DFT results

InTaN2 (Ima2, #46) / r²SCAN / total magnetic moment per atom 0.00 Bohr magnetons per atom
Bi4Ti3O12 (I4/mmm) / HSE06 / total magnetic moment per atom 0.00 Bohr magnetons per atom
SnTa2O6 (P31m) / r²SCAN / total magnetic moment per atom 0.00 Bohr magnetons per atom
ordered CsTaTe1.5Se1.5 (C2, #5) / r2SCAN+rVV10 / total magnetic moment per atom 0.00 Bohr magnetons per atom
Ni3InSbS2 (R-3m, #166) / r²SCAN / total magnetic moment per atom 0.00 Bohr magnetons per atom
Zn2OSe (I-42d, #122) / r²SCAN / total magnetic moment per atom 0.00 Bohr magnetons per atom
Na3PO3S (R3c, #161) / r²SCAN / total magnetic moment per atom 0.00 Bohr magnetons per atom
Sr2ZnTaO5F (Pc, #7) / r²SCAN / total magnetic moment per atom 0.00 Bohr magnetons per atom
LiGdSi2N4 (I-4, #82) / HSE06 (remark: the magnetic order is undecided) / total magnetic moment per atom 0.88 Bohr magnetons per atom
CoGeTeO6 (P-421m, #113) / r2SCAN+U / total magnetic moment per atom 0.00 Bohr magnetons per atom
ordered Mg0.75Cd0.25VF4 (Immm, #71) / r2SCAN+U / total magnetic moment per atom 0.00 Bohr magnetons per atom
Ti2Ir3Al (P-3m1, #164) / r²SCAN / total magnetic moment per atom 0.29 Bohr magnetons per atom
PaCo2Sn (Fm-3m) / r²SCAN / total magnetic moment per atom 0.71 Bohr magnetons per atom
Fe2Co9Ru (P-3m1) / r²SCAN / total magnetic moment per atom 1.97 Bohr magnetons per atom
GeS (P63mc, #186) / HSE06+D3 / total magnetic moment per atom 0.00 Bohr magnetons per atom
LuCoB4 (Pbam, #55) / r²SCAN / total magnetic moment per atom 0.00 Bohr magnetons per atom